{"formula": "AuAl2", "sg": "Fm-3m", "case": "free-standing 0.21 nm thick (110) film, 1 atomic layer", "xc": "RPBE on rescaled r2SCAN geometries", "remark": "this method missed its lab check on elements' work functions", "work function [eV]": 4.09}
{"formula": "gas-phase dissociative ionization TiCl₄(thf) + e⁻ → TiCl₃(thf) + Cl⁺ + 2 e⁻", "case": "thf: tetrahydrofuran", "xc": "ωB97M-V//ωB97X-D3(BJ)", "remark": "not checked against measurements", "thermochemical threshold energy at 0 K [eV]": 15.84}
{"formula": "wurtzite AlN", "case": "nitrogen interstitial next to yttrium replacing aluminum, charge +2, spin 1/2, about C1 symmetry, nucleus: Al with 4 N at 1.83 to 2.00 Å, 2.49 Å from the atom with the most spin", "xc": "PBEsol on HSE06 geometries", "remark": "the isotropic part lacks core polarization", "isotropic ²⁷Al hyperfine coupling a [MHz]": 23.8, "axial ²⁷Al hyperfine coupling b (A∥ = a + 2b) [MHz]": 4.61}
{"formula": "the reaction RuCl2(CO)3* → RuCl(CO)3* + Cl* on Ru(0001) precovered with 13.8 Al per nm²", "case": "1.02 nm² cell", "xc": "harmonic transition-state theory on optB88-vdW//rev-vdW-DF2", "remark": "the same calculation in rev-vdW-DF2 missed its lab check on clean surfaces' barriers; may be too fast, as any rise to the separated fragments isn't counted", "log10 of the reaction probability per collision from the gas (300 °C)": 0.0}
{"formula": "Si₅₂N₅₆H₁₆ supercell representing Si-rich amorphous SiN:H with 13 at% H", "case": "reaction Si-Si + H2 → Si-H + H-Si of one molecule with one Si-Si bond, one 2.26 Å bond screened for low saddle-point energy, nearest neighbours 3 N plus 1 Si for the attacked Si and 3 N plus 1 Si for the leaving Si, whose remaining bonds lie 96°, 109° and 122° from this one", "xc": "rev-vdW-DF2 on r2SCAN+rVV10 geometries", "remark": "barely checked against measurements; the glass is a bond-switching model; probably about 0.2 eV too low, to judge by coupled cluster on molecules; a higher saddle may lie on the way", "transition-state energy (relative to the free gas and the empty glass) [eV]": 1.75, "activation barrier (from the molecule's lowest state beside the bond) [eV]": 1.91}
{"formula": "3C-SiC", "sg": "F-43m", "case": "Mg on Si's site, 3C polytype, charge -1, spin 1/2, about C3v symmetry, nucleus: C with 3 Si at 1.82 to 1.83 Å and 1 Mg at 2.06 Å, 3.44 Å from the atom with the most spin, mean of 3 alike", "xc": "HSE06", "principal ¹³C hyperfine value (smallest in size) [MHz]": 0.84, "principal ¹³C hyperfine value (middle in size) [MHz]": 0.86, "principal ¹³C hyperfine value (largest in size) [MHz]": 13.3, "core-polarization part of the isotropic ¹³C hyperfine coupling [MHz]": -4.39}
{"formula": "amorphous In-Ga-Zn oxide (In:Ga:Zn = 1:1:4)", "case": "O atom (bonded to 1 In, 1 Ga and 1 Zn; 2.81 Å from the defect) at an O vacancy holding one H (charge -1; as H on metal; the missing O was bonded to 1 Ga and 2 Zn; nearest metals Zn at 1.4 Å, Ga at 1.8 Å, Zn at 2.0 Å, Zn at 3.4 Å and In at 3.6 Å)", "xc": "HSE06 on r2SCAN geometries", "remark": "such values missed their lab check; a learned potential made the glass; it may ionize in a larger cell; metals trap two of the electrons, and in HSE06 such forms are almost never as stable as charge +1", "quadrupole coupling C_Q of ¹⁷O [MHz]": 5.44}
{"formula": "Zn on the Cu site at the (112)[1-10] symmetric tilt grain boundary of θ-CuAl₂", "case": "areal solute density 1.21 atoms/nm²", "xc": "PBEsol", "remark": "not checked against measurements; may include another fault beside the boundary; a lower structure may exist", "segregation energy from the same sort of site in bulk CuAl2 (negative if bound) (most stable site) [eV]": -0.13}
{"formula": "rhombohedral LaAlO₃", "sg": "R-3c, No. 167", "case": "cobalt interstitial", "xc": "r²SCAN", "Bader charge of the Co atom (defect charge +3) [e]": 1.23, "Bader charge of the Co atom (defect charge +2) [e]": 1.02, "Bader charge of the Co atom (defect charge +1) [e]": 0.72, "Bader charge of the Co atom (defect charge 0) [e]": 0.46}
{"formula": "α-quartz SiO₂(0001), 9.7 geminal silanols/nm², after OH → Cl exchange of 6.3 per nm²", "case": "one impact of a neutral 50 eV Ar atom, incidence ⊥ surface, Cl 1.52 Å off the incident axis at height 0.7 Å, O 1.33 Å off it at depth 2.2 Å, slab T = 0 K, depth from the top host atom (+ below, − above)", "xc": "r2SCAN molecular dynamics", "remark": "one trajectory, not a mean", "depth of the projectile (at 27 fs) [Å]": -0.27, "depth of the projectile (at 31.9 fs) [Å]": 0.33, "depth of the projectile (at 41.8 fs) [Å]": 1.49, "depth of the projectile (at 49.9 fs) [Å]": 2.32, "depth of the projectile (at 104.9 fs) [Å]": 5.22, "depth of the projectile (at 278.9 fs) [Å]": 5.44}
{"formula": "a-InGaO (In:Ga = 1:2)", "case": "mean spectrum of 8 random O atoms, defect-free, melt-quenched sample 3, broadened by 1 eV, energy scale aligned to the experimental peak of ZnO", "xc": "r2SCAN with half a core hole", "remark": "such values missed their lab check; a learned potential made the glass", "onset of the O K-edge absorption (where the cross-section reaches 0.25 Mb) [eV]": 531.86, "centroid of the O K-edge absorption (over 528 to 548 eV) [eV]": 538.96, "peak energy of the O K-edge absorption (the only peak) [eV]": 537.7}
{"formula": "a-InGaZnO₄ with interstitial H", "case": "S7 (168-atom structural model)", "xc": "DD-PBE0 + transition-state theory with r2SCAN prefactors", "remark": "a learned potential made the glass; the activation energy is too high, to judge by measurements", "log10 of the defect's diffusivity in cm²/s (charge +1, at 100 °C)": -16.2, "log10 of the defect's diffusivity in cm²/s (charge +1, at 200 °C)": -13.3, "log10 of the defect's diffusivity in cm²/s (charge +1, at 300 °C)": -11.3, "log10 of the defect's diffusivity in cm²/s (charge +1, at 400 °C)": -10.0}
{"formula": "diamond-cubic Ge", "case": "substitutional sulfur dopant, energetically preferred configuration in each charge state", "xc": "HSE06", "transition level above the valence band top at a hydrostatic volume change of -1.5% (+2/+1) [eV]": 0.238, "transition level above the valence band top at a hydrostatic volume change of +1.5% (+2/+1) [eV]": 0.221, "transition level above the valence band top at -2% biaxial strain in the (001) plane in the most favourable orientation (+2/+1) [eV]": 0.131, "transition level above the valence band top at +2% biaxial strain in the (001) plane in the most favourable orientation (+2/+1) [eV]": 0.027, "transition level above the valence band top at -1% strain under uniaxial stress along [110] in the most favourable orientation (+2/+1) [eV]": 0.159, "transition level above the valence band top at +1% strain under uniaxial stress along [110] in the most favourable orientation (+2/+1) [eV]": 0.175}
{"formula": "aqueous F⁻-induced Si–Si bond cleavage of SiH₂–SiH₂ within the SiH₂(SiH₂)₅ ring, a cluster model for a-Si", "case": "3 additional explicit H₂O, etchant at 1 mol L⁻¹, associative reaction path", "xc": "LC-ωPBE-D3(BJ)/SMD//B3LYP-D4", "remark": "this method missed its lab check; no saddle was found, so a constrained structure stands in for it", "Gibbs energy of the second transition state relative to the separated reactants (Si-Si breaks, 25 °C) [kJ/mol]": 116.0, "Gibbs energy of the third transition state relative to the separated reactants (Si-O forms, 25 °C) [kJ/mol]": 113.0}
{"formula": "gas-phase dissociative ionization e⁻ + TiF2(NMe2)2 → TiF2(NMe2) + NMe2⁺ (rearranged) + 2 e⁻", "xc": "r2SCAN-D4//ωB97X-D3(BJ)", "remark": "not checked against measurements", "thermochemical threshold energy at 0 K [eV]": 9.18}
{"formula": "c-Si", "case": "hydrogen interstitial next to a substitutional selenium dopant, charge 0, spin 1/2, about C3v symmetry, nucleus: Se with 3 Si at 2.45 Å, part of the defect, 2.45 Å from the atom with the most spin", "xc": "HSE06", "remark": "the cell is far too small for this state; the isotropic part lacks core polarization; in a test radical the isotropic part was over 25% off the all-electron value", "principal ⁷⁷Se hyperfine value (smallest in size) [MHz]": 853, "principal ⁷⁷Se hyperfine value (middle in size) [MHz]": 853, "principal ⁷⁷Se hyperfine value (largest in size) [MHz]": 912}
{"formula": "a single Cl adatom on Ag(110)", "xc": "transition-state theory on r2SCAN+rVV10", "remark": "this method missed its lab check on barriers; only a scale, as the barrier is under 3 kT", "rate per path of hopping in the second easiest direction (25 °C) [s⁻¹]": 4.6e+10, "rate per path of hopping in the second easiest direction (100 °C) [s⁻¹]": 6e+10, "rate per path of hopping in the second easiest direction (250 °C) [s⁻¹]": 8.1e+10, "rate per path of hopping in the second easiest direction (400 °C) [s⁻¹]": 9.6e+10}
{"formula": "CoSi with an amorphous structure", "case": "melt-quenched, spin-polarised run started ferromagnetic", "xc": "PBEsol", "remark": "a learned potential made the glass", "mean size of an atom's magnetic moment [μB]": 0.01, "largest size of an atom's magnetic moment [μB]": 0.15}
{"formula": "a-GaZnO (Ga:Zn = 2:1)", "case": "O atom (bonded to 2 Ga and 1 Zn; to 2 Ga and 2 Zn without the defect; 2.52 Å from the defect) at interstitial H (charge -1; as H on metal; nearest metals Ga at 1.6 Å, Zn at 1.8 Å, Ga at 3.0 Å, Ga at 3.1 Å and Ga at 3.2 Å)", "xc": "HSE06 on r2SCAN geometries", "remark": "such values missed their lab check; a learned potential made the glass; usually not the lowest form at this charge; includes a lasting rearrangement of the glass", "quadrupole coupling C_Q of ¹⁷O [MHz]": 3.66}
{"formula": "SiH₂I₂* → SiHI₂* + H* over Si-terminated NiSi₂(111) in the presence of 7.8 CO per nm²", "case": "supercell area of 1.15 nm²", "xc": "RPBE//rev-vdW-DF2", "remark": "the layer has a lower arrangement that the search missed; the surface itself rearranges; counts from the reactant's rearranged layer; the top may be too high, as its layer is in a higher form than the reactant's; the layer is metastable; it binds differently on the clean surface", "energy of the transition state less that on the clean surface, both relative to the gas [eV]": 0.36}
{"formula": "alpha-CaF₂", "case": "yttrium replacing calcium next to oxygen replacing fluorine, 0 charge state, C_3v configuration", "xc": "RPBE at r2SCAN's lattice", "bond length O-Y (at the defect) [Å]": 2.096}
{"formula": "Co(acac)3 adsorbed on Si-terminated CoSi2(111) precovered with 5.4 Cl per nm²", "case": "1.49 nm² cell, acac: acetylacetonate", "xc": "rev-vdW-DF2", "net Bader charge on the adsorbate [e]": -0.97, "work function change on adsorption [eV]": -1.16, "highest harmonic wavenumber of the adsorbate [cm-1]": 3120}
{"formula": "model 2 of an amorphous SiO₂ film on amorphous InGaZnO₄", "case": "In atom (bonded to 5 O at 2.07 to 2.26 Å and 1 Cl at 2.61 Å; bonded to the added Cl; 1.8 Å into the amorphous InGaZnO4 from the interface) at an O vacancy with added 2 Cl (charge 0; 1.9 Å into the amorphous InGaZnO4 from the interface) in a stack", "xc": "r2SCAN ΔSCF on HSE06 geometries", "remark": "atoms' shifts narrowly missed their lab check; one small model of the interface; includes a wider rearrangement of the stack", "core-level In 3d binding-energy shift (relative to the same atom without the defect) [eV]": 0.62}
{"formula": "zincblende CdTe", "case": "sodium replacing cadmium next to chlorine replacing tellurium, charge 0, atom: Te with 3 Cd at 2.79 to 2.81 Å and 1 Na at 3.04 Å, 3.0 Å from the defect", "xc": "PBEsol ΔSCF on r2SCAN geometries", "remark": "such values missed their lab check, which had only other elements", "core-level Te 3d binding-energy shift (relative to the perfect crystal) [eV]": -0.35}
{"formula": "luzonite Ga₀.₇₅Al₀.₂₅As", "sg": "P-43m, No. 215", "case": "ruthenium replacing gallium, atomically ordered alloy", "xc": "r²SCAN", "Bader charge of the Ru atom (defect charge +1) [e]": 0.15, "Bader charge of the Ru atom (defect charge 0) [e]": 0.14, "Bader charge of the Ru atom (defect charge -2) [e]": 0.05}
{"formula": "water-solvated [Ru(H₂PO₄)(OH)₃(H₂O)₂] complex", "case": "octahedral, triplet, ligand bound by 1 phosphoryl O, protonated at phosphoryl O ×2; ligand, in any protonation state: phosphate", "xc": "ωB97M-V/SMD//B3LYP-D4 with no outer waters", "HOMO energy [eV]": -9.991, "LUMO energy (may be a diffuse state) [eV]": -1.280, "continuum solvation energy [kJ/mol]": -157.6, "dipole moment [D]": 8.25}
{"formula": "CH3F adsorbed on Ir(100)", "xc": "rev-vdW-DF2", "remark": "this method missed its lab check", "adsorption energy (negative if bound) [eV]": -0.23, "formation energy (against CH4(g), HF(g) and H2(g)) [eV]": 0.88}
{"formula": "N-doped Pca2₁ ZrO₂ with N substituting on 3.12% of the anion sublattice and compensating O vacancies on 1.56% of O sites", "case": "(001)-oriented film under +2% in-plane biaxial strain, Zr₃₂O₆₁N₂ cell, homogeneous polarization reversal in which the polar layers become spacers and the spacers become polar", "xc": "PBEsol", "remark": "not checked against measurements", "switching barrier [meV per formula unit]": 28.2, "energy of the reversed state relative to the start, with the dopants left in place [meV per formula unit]": 25.8, "spontaneous polarization (half the charge switched along c) [μC/cm²]": 43.9}
{"formula": "HF-mediated Si–O bond scission in the SiO₂ model cluster Si(OH)₂F-OSiH₃ in water", "case": "1 supplementary explicit water, [etchant] 1 mol/L, associative route offered as an alternative to the lowest one found", "xc": "PBE0-D3(BJ)/SMD//B3LYP-D4", "remark": "this method missed its lab check; a structure keeps a stray imaginary mode", "Gibbs energy barrier at 25 °C (largest rise from the reactants or any minimum reached first) [kJ/mol]": 64.3}
{"formula": "a-GaZnO (Ga:Zn = 1:1)", "case": "Zn atom (with a share of the trapped electrons; neighbours O at 2.03, 2.08 and 2.09 Å; nearest metal Ga at 2.50 Å; 1.66 Å from the defect) at an O vacancy holding one H (charge -1; as H on metal; the missing O was bonded to 2 Ga and 1 Zn; nearest metals Zn at 1.7 Å, Ga at 1.7 Å, Ga at 2.1 Å, Zn at 3.4 Å and Ga at 3.5 Å)", "xc": "r²SCAN", "remark": "a learned potential made the glass; metals trap two of the electrons", "gain of s electrons in the atom's sphere (relative to the same atom without the defect)": 0.05}
{"formula": "F(ads) on HfN(100), Hf/N-terminated", "xc": "rev-vdW-DF2", "remark": "this method missed its lab check", "adsorption energy (negative if bound) [eV]": -6.32, "formation energy (against HF(g) and H2(g)) [eV]": -2.43}
{"formula": "aq. reaction producing H₂O + SiF(OH)₂(OOH) from H₂O₂ + SiF(OH)₃", "case": "undissociated species, c = 1 mol/L, pure H2O as implicit solvent only", "xc": "r2SCAN-D4/SMD//B3LYP-D4", "remark": "checked against only a few measurements", "Gibbs energy of reaction at 25 °C [kJ/mol]": 27.7}